First-principles data

* monoclinic HfO$_2$ in P2$_1$/c, substitutional Br impurity at the O site (BrO), at the O site with 3 Hf neighbors (average distance 2.08 Å), spin moment 1 μB in the +2 charge state and 0 μB in the +1 charge state: DD-r2SCAN (remark: it has rearranged away from the named sites; one charge is never the lowest (negative U); the host also self-traps holes; such barriers missed their lab check, and real ones can be far lower) classical hole capture barrier at charge +1 from the configuration coordinate diagram 0.00 eV, Marcus activation energy for hole capture by the defect in charge state +1 0.01 eV